{"formula": "Zr4PdAg intermetallic", "sg": "#123", "case": "Pd_Ag^0, 24-atom supercell, referenced to the pure elements", "xc": "MS-B86bl", "remark": "doubtful: it includes the strain energy of another functional's geometry", "E_form [eV]": -0.95}
{"formula": "magnesium rhodium boride MgRh3B", "sg": "#221", "case": "B_i^0, cell size N_atoms = 35", "xc": "mBEEF", "mean density of states in a window of roughly ±0.4 eV centred on EF [states/eV per atom]": 0.606}
{"formula": "platinum palladium arsenide PtPd8As2", "sg": "#12", "xc": "MACE-MPA-0 (machine-learned potential)", "remark": "without LO-TO splitting", "highest phonon wavenumber at q = 0 (without LO–TO splitting) [cm^-1]": 224}
{"formula": "Li4Ba3Bi4 intermetallic", "sg": "#12", "case": "Sb_Bi (6-fold site), on 1 of 12 sublattice sites", "xc": "DFT (r2SCAN)", "mean density of states in a window of roughly ±0.4 eV centred on EF [states/eV per atom]": 0.162}
{"formula": "Nb2CN", "sg": "#44", "case": "S_N, doped with 25% sulfur", "xc": "optB88-vdW", "mean density of states in a window of roughly ±0.4 eV centred on EF [states/eV per atom]": 0.461}
{"formula": "SmBi2O4Cl", "sg": "#123", "case": "Br_Cl, on 1 of 4 sublattice sites", "xc": "DFT-PBEsol", "lattice parameter along the a axis [Å]": 3.877, "lattice constant c [Å]": 8.974, "mean dopant–neighbour distance over the 20 closest atoms [Å]": 3.573, "ΔV_atom/V_atom [%]": 0.988}
{"formula": "barium iron phosphide BaFeP", "sg": "#129", "case": "(100) slab, film thickness 9.5 Å", "xc": "PET-OMat-S (machine-learned potential)", "E_surf [J/m2]": 0.71}
{"formula": "Ca2Ni intermetallic", "sg": "#63", "case": "(001) slab, film thickness 9.9 Å", "xc": "DFT (r2SCAN)", "mean density of states in a window of roughly ±0.2 eV centred on EF [states/eV per atom]": 0.720}